Calculated properties

- cubic Nb$_{3}$Ir (space group Pm$\bar{3}$n), Lu$_{Nb}$, doped with 8.33% lutetium: r2SCAN-L density of states within about 0.4 eV of the Fermi energy 0.696 states/eV per atom
- Ag2AlBO4 (space group I-4), (100) surface, 9.6 Å film: HSE06 surface energy per unit area 1.3 J/m^2
- monoclinic InTaO$_{3}$ (space group C2/m): PBEsol Debye characteristic temperature from elastic data 185.7 K
- TaTcIrAl (space group F-43m), (110) surface, 10.9 Å film: r2SCAN+SOC (remark: doubtful: it includes the strain energy of another functional's geometry) surface energy per unit area 2.9 J/m^2
- CrWN2 (space group Cm): HSE12 largest on-site spin moment 3.041 Bohr magnetons
- monoclinic AlB$_{4}$N$_{4}$P (space group Cm): PBEsol (remark: doubtful) directional harmonic mean hole mass ⟨1/m$_{h}$*⟩⁻¹ 0.324 m₀
- trigonal TaFeTe$_{2}$ (space group P3m1), isolated sheet, layer count 3: r2SCAN+rVV10 density of states within about 0.2 eV of the Fermi energy 0.217 states/eV per atom, spin polarization near the Fermi level -85.31 %, largest on-site spin moment 1.472 Bohr magnetons
- orthorhombic ScAl$_{4}$As$_{3}$Se$_{3}$ (space group Pmm2): PBEsol computed energy gap 0.8 eV